r²SCAN gives SrCu6Ga6 in Immm a maximum ρλ over the transport axes of 17.2 ×10⁻¹⁶ Ω m².
r²SCAN gives Y2ScPd9 in P4/mmm an absorption cross section per unit volume of a small sphere in water from 400 to 700 nm of 8.1 μm²/μm³ and an absorption cross section per unit volume of a small sphere in water from 700 to 1350 nm of 5.5 μm²/μm³.